Computed values

PdP2 (No. 15) by a photovoltaic cell's simulation (drift-diffusion, with HSE06's gap and AMSET on r²SCAN's bands) -> cell efficiency under the lamp 2.58 %, fill factor under the lamp 42 %, short-circuit current per watt under the lamp 478 mA/W, open-circuit voltage under the lamp 0.13 V